First-principles data

Task: estimate the r2SCAN result for an O atom (of a hydroxyl; neighbours In at 2.10 Å (which has 4 O), In at 2.21 Å (6 O); H at 0.983 Å; 0.98 Å from the defect) at interstitial H (charge -1; as a hydroxyl; nearest metals In at 2.6 Å, In at 2.8 Å, In at 2.8 Å, In at 2.9 Å and Ga at 3.0 Å) in amorphous InGaO_x (In/Ga = 3/1) (remark: such values missed their lab check; a learned potential made the glass; the structure isn't a minimum in HSE06; it may ionize in a larger cell; metals trap two of the electrons, and in HSE06 such forms are almost never as stable as charge +1; includes a lasting rearrangement of the glass; the sign means little, as η is near 1).
Answer: ¹⁷O NMR quadrupolar coupling parameter C_Q -5.29 MHz and quadrupolar asymmetry 0.94

Task: estimate the r2SCAN result for an O atom (neighbours Ga at 1.83 Å (which has 4 O), Ga at 1.88 Å (4 O), Zn at 2.07 Å (5 O); 3.77 Å from the defect) at an O vacancy (charge 0; the missing O was bonded to 1 In, 2 Ga and 1 Zn; nearest metals Zn at 1.5 Å, Ga at 1.7 Å, Ga at 2.3 Å, In at 2.4 Å and Ga at 3.7 Å) in amorphous InGaZnO4 of low density (5.53 g/cm³) (remark: such values missed their lab check; a learned potential made the glass).
Answer: ¹⁷O NMR quadrupolar coupling parameter C_Q 4.95 MHz and quadrupolar asymmetry 0.83

Task: estimate the r2SCAN with semicore states result for an O atom (bonded to 3 In and 1 Zn at 2.06 to 2.23 Å) in amorphous In-Ga-Zn-O (In:Ga:Zn = 5:1:3) (defect-free, melt-quenched sample 4) (remark: such values missed their lab check; a learned potential made the glass; the sign means little, as η is near 1).
Answer: ¹⁷O NMR quadrupolar coupling parameter C_Q 1.07 MHz

Task: estimate the r2SCAN with semicore states result for an O atom (bonded to 2 In and 1 Ga at 1.84 to 2.17 Å) in amorphous In-Ga-Zn oxide (In:Ga:Zn = 2:1:1) (defect-free, quenched sample 1) (remark: such values missed their lab check; a learned potential made the glass).
Answer: ¹⁷O NMR quadrupolar coupling parameter C_Q 6.00 MHz

Task: estimate the LAK on r2SCAN geometries result for an O atom (bonded to 2 Ga and 1 Zn; 2.70 Å from the defect) at an O vacancy (charge 0; the missing O was bonded to 1 In, 1 Ga and 2 Zn; nearest metals Ga at 1.7 Å, In at 1.9 Å, Zn at 2.4 Å, Zn at 2.9 Å and Zn at 2.9 Å) in amorphous In-Ga-Zn-O (In:Ga:Zn = 3:1:2) (remark: such values missed their lab check; a learned potential made the glass; includes a lasting rearrangement of the glass).
Answer: ¹⁷O NMR quadrupolar coupling parameter C_Q 3.99 MHz

Q: What does HSE06 on r2SCAN geometries give for an O atom (bonded to 2 In and 1 Ga at 1.84 to 2.14 Å) in amorphous In-Ga-Zn-O (In:Ga:Zn = 3:1:1) (defect-free, melt-quenched sample 1) (remark: such values missed their lab check; a learned potential made the glass)?
A: The ¹⁷O NMR quadrupolar coupling parameter C_Q is 5.09 MHz.

Task: estimate the HSE06 on r2SCAN geometries result for an O atom (bonded to 1 In and 2 Ga; 3.21 Å from the defect) at an O vacancy holding one H (charge -1; as H on metal; the missing O was bonded to 2 Ga and 1 Zn; nearest metals Zn at 1.9 Å, Ga at 2.0 Å, Ga at 2.7 Å, Ga at 3.2 Å and In at 3.4 Å) in amorphous In-Ga-Zn oxide (In:Ga:Zn = 1:3:2) (remark: such values missed their lab check; a learned potential made the glass; metals trap two of the electrons, and in HSE06 such forms are almost never as stable as charge +1).
Answer: ¹⁷O NMR quadrupolar coupling parameter C_Q 5.35 MHz

Task: estimate the r2SCAN result for an O atom (bonded to 2 Ga and 2 Zn at 1.81 to 2.32 Å) in amorphous In-Ga-Zn-O (In:Ga:Zn = 1:2:1) (defect-free, melt-quenched sample 2) (remark: such values missed their lab check; a learned potential made the glass).
Answer: ¹⁷O NMR quadrupolar coupling parameter C_Q 4.01 MHz and quadrupolar asymmetry 0.71